Computed values

rock-salt HfN, -2% [001] uniaxial strain by SevenNet-0 (machine-learned potential) (remark: without LO-TO splitting) → highest Γ-point phonon frequency 383 cm-1
SrYPt4C4 in F222 by MACE-MPA-0 (machine-learned potential) (remark: doubtful: it relaxed to a cell whose proportions differ from the given one's by over 8%; without LO-TO splitting) → highest Γ-point phonon frequency 512 cm-1